Simulation summary

compound	symmetry	system	theory	remark	result
ordered InAs$_{0.8}$Sb$_{0.2}$	R3m, #160	+0.75% uniaxial strain along [11-20]	DFT (r2SCAN)	-	energy relative to the unstrained cell 0.277 meV/atom; uniaxial stress, positive in tension 0.469 GPa
PbSnSe$_{2}$	P4/mmm, #123	+1.6% biaxial strain in the (001) plane	DFT (r2SCAN)	-	energy relative to the unstrained cell 6.005 meV/atom; mean in-plane stress, positive in tension 2.017 GPa
HfSiC$_{2}$	Pmc2$_{1}$, #26	-1.2% biaxial strain in the (001) plane	AM05	-	energy relative to the unstrained cell 4.049 meV/atom; mean in-plane stress, positive in tension -4.189 GPa
ordered Mg$_{0.5}$Zn$_{0.5}$S	R3m, #160	-4.5% biaxial strain in the (0001) plane	AM05	-	energy relative to the unstrained cell 35.73 meV/atom; mean in-plane stress, positive in tension -6.224 GPa
Li$_{3}$MoO$_{3}$F$_{3}$	R3, #146	+2% biaxial strain in the (0001) plane	DFT-PBEsol	-	energy relative to the unstrained cell 3.383 meV/atom; mean in-plane stress, positive in tension 2.566 GPa
Gd3AlC	Pm-3m	-2.4% biaxial strain in the (001) plane	SevenNet-0 (machine-learned potential)	-	energy relative to the unstrained cell 14.70 meV/atom; mean in-plane stress, positive in tension -4.351 GPa
zincblende magnesium telluride	-	-3.6% uniaxial strain along [001], other dimensions held	DFT-PBEsol	-	energy relative to the unstrained cell 6.273 meV/atom; uniaxial stress, positive in tension -1.683 GPa
VFeSb	P6$_{3}$/mmc, #194	+1.5% uniaxial strain along [1-100]	SevenNet-0 (machine-learned potential)	doubtful: the cells may differ in a second way, such as a distortion that only some of them made, so their differences needn't come from the stated change	energy relative to the unstrained cell -5.948 meV/atom; uniaxial stress, positive in tension -5.458 GPa
AgAlSiS$_{4}$	I$\bar{4}$, #82	+1% biaxial strain in the (001) plane	DFT (LDA)	-	energy relative to the unstrained cell 0.502 meV/atom; mean in-plane stress, positive in tension 0.386 GPa
CaMgPO$_{4}$F	C2/c, #15	+1.12% shear strain between [100] and [010]	DFT-PBEsol	-	energy relative to the unstrained cell -0.078 meV/atom; shear stress 0.170 GPa
ordered MgS$_{0.5}$Se$_{0.5}$	R$\bar{3}$m, #166	+1% biaxial strain in the (0001) plane, other dimensions held	PET-OMAD-S+D3(BJ) (machine-learned potential)	-	energy relative to the unstrained cell 2.025 meV/atom; mean in-plane stress, positive in tension 1.765 GPa
Mg3ZnO4	P-6m2	+1.5% biaxial strain in the (0001) plane, other dimensions held	DFT (LDA)	-	energy relative to the unstrained cell 4.830 meV/atom; mean in-plane stress, positive in tension 4.574 GPa